{"compound": "lead disulfide", "space_group": "Pnnm, #58", "method": "r²SCAN + SOC", "spin splitting of the valence band [meV]": 0.00, "valence-band spin-splitting coefficient α [eV Å]": 0.00, "CB spin splitting [meV]": 0.00, "CB spin-splitting coefficient α [eV Å]": 0.00}
{"compound": "Ir2LaSbSn", "space_group": "P4/nmm, #129", "method": "r²SCAN", "cell volume per atom [Å³/atom]": 22.0}
{"compound": "Hf3Pd12Ti", "space_group": "P4/mmm, #123", "method": "r²SCAN", "magnitude of m_s(Ti) with SOC [Bohr magnetons]": 0.41}
{"compound": "BaS3Sc2", "space_group": "P-3m1, #164", "method": "r²SCAN", "free-carrier plasma energy without interband screening [eV]": 4.12, "minimum Drude plasma frequency over polarization directions [eV]": 3.67, "lowest plasmon excitation energy [eV]": 2.21, "photon-energy span of the clear window above the plasmon [eV]": 0.00, "plasmonic FOM (−Re ε/Im ε) at 633 nm": 0.95, "solar absorptivity of the opaque material [%]": 45}